Simulation summary

* AlBN2 in #156, -3% biaxial strain in the (0001) plane: DFT (PBEsol) lowest optical phonon frequency at Γ (imaginary shown as negative) 141.1 cm^-1
* BaPd2Bi2 in #123: r2SCAN meta-GGA lowest optical phonon frequency at Γ (imaginary shown as negative) 14.82 cm^-1